First-principles data

CaGaBi2 (P4/nmm) was studied in r2SCAN+rVV10, where its CIE L* equals 84, its CIELAB a* equals -1, its yellowness (b*) equals 0.00 and its CIELAB chroma equals 1.

La5RuGe2 (Pbam) was studied in r2SCAN meta-GGA, where its CIE L* equals 76, its CIELAB a* equals 1, its yellowness (b*) equals 0.00 and its CIELAB chroma equals 1.

Within r2SCAN meta-GGA, Mg$_6$YCa$_2$ (P6/mmm, hexagonal) is found to have a CIE L* of 84, a CIELAB a* of -1, a yellowness (b*) of 0.00 and a CIELAB chroma of 1.

Within r2SCAN meta-GGA, Ag2Ga13 (R-3m) is found to have a CIE L* of 89, a CIELAB a* of 0.00, a yellowness (b*) of 0.00 and a CIELAB chroma of 0.00.

La8Ge3Te4S (R-3m) was studied in r2SCAN+rVV10, where its CIE L* equals 62, its CIELAB a* equals 0.00, its yellowness (b*) equals -1 and its CIELAB chroma equals 1.

AlZnCu$_5$ (Cmcm, orthorhombic) was studied in r2SCAN meta-GGA, where its CIE L* equals 88, its CIELAB a* equals 0.00, its yellowness (b*) equals 19 and its CIELAB chroma equals 19.

Within r2SCAN meta-GGA, Mg2Ru5B4 (Pbam) is found to have a CIE L* of 75, a CIELAB a* of 2, a yellowness (b*) of 1 and a CIELAB chroma of 2.

Within r2SCAN meta-GGA, Cu$_3$Pd$_3$Mg$_2$ (Pmmm, orthorhombic) is found to have a CIE L* of 84, a CIELAB a* of -1, a yellowness (b*) of 5 and a CIELAB chroma of 5.

Within r2SCAN+rVV10, Bi$_2$PtRhBa (P2$_1$/m, monoclinic) is found to have a CIE L* of 74, a CIELAB a* of 2, a yellowness (b*) of 9 and a CIELAB chroma of 10.

Within r2SCAN meta-GGA, La5Ir2Pt2 (Cmce) is found to have a CIE L* of 76, a CIELAB a* of 4, a yellowness (b*) of 3 and a CIELAB chroma of 5.

Within r2SCAN meta-GGA, TiWMn2 (P4/mmm) is found to have a CIE L* of 83, a CIELAB a* of 1, a yellowness (b*) of 2 and a CIELAB chroma of 2.

Within r2SCAN meta-GGA, La5Si3O (P63/mcm) is found to have a CIE L* of 72, a CIELAB a* of -4, a yellowness (b*) of -3 and a CIELAB chroma of 5.

Within r2SCAN meta-GGA, ordered RuGe$_{0.5}$Si$_{0.5}$ (P4/mmm, tetragonal) is found to have a CIE L* of 72, a CIELAB a* of 3, a yellowness (b*) of -4 and a CIELAB chroma of 5.

Within r2SCAN meta-GGA, Ni$_3$PS (P2$_1$/m, monoclinic) is found to have a CIE L* of 76, a CIELAB a* of 0.00, a yellowness (b*) of 7 and a CIELAB chroma of 7.

Within r2SCAN meta-GGA, AlCu$_6$Sc$_2$ (P$\bar{3}$m1, trigonal) is found to have a CIE L* of 83, a CIELAB a* of 3, a yellowness (b*) of 16 and a CIELAB chroma of 16.

Within r2SCAN meta-GGA, Sc3HfZr4 (Pmm2) is found to have a CIE L* of 79, a CIELAB a* of 0.00, a yellowness (b*) of 0.00 and a CIELAB chroma of 1.

Hf4SnC2Bi (P-6m2) was studied in r2SCAN meta-GGA, where its CIE L* equals 76, its CIELAB a* equals 1, its yellowness (b*) equals 1 and its CIELAB chroma equals 1.

AuMg$_2$ (P$\bar{6}$2m, hexagonal) was studied in r2SCAN meta-GGA, where its CIE L* equals 92, its CIELAB a* equals -2, its yellowness (b*) equals 2 and its CIELAB chroma equals 3.

Ga$_4$PtPd$_3$La$_2$ (P$\bar{4}$m2, tetragonal) was studied in r2SCAN meta-GGA, where its CIE L* equals 81, its CIELAB a* equals -1, its yellowness (b*) equals 13 and its CIELAB chroma equals 13.

Zr$_2$CSb (P6$_3$/mmc, hexagonal) was studied in r2SCAN meta-GGA, where its CIE L* equals 76, its CIELAB a* equals 5, its yellowness (b*) equals 5 and its CIELAB chroma equals 7.

Within r2SCAN meta-GGA, NbV5C3 (C2/m) is found to have a CIE L* of 78, a CIELAB a* of -2, a yellowness (b*) of 2 and a CIELAB chroma of 3.

Within r2SCAN meta-GGA, CaPdCuSi2 (I-4m2) is found to have a CIE L* of 77, a CIELAB a* of 5, a yellowness (b*) of 15 and a CIELAB chroma of 16.

Within r2SCAN+rVV10, La$_4$GeAs$_2$ (I$\bar{4}$2d, tetragonal) is found to have a CIE L* of 64, a CIELAB a* of 2, a yellowness (b*) of -8 and a CIELAB chroma of 8.

RuMgLa$_2$C (P4/mmm, tetragonal) was studied in r2SCAN meta-GGA, where its CIE L* equals 78, its CIELAB a* equals -2, its yellowness (b*) equals 5 and its CIELAB chroma equals 5.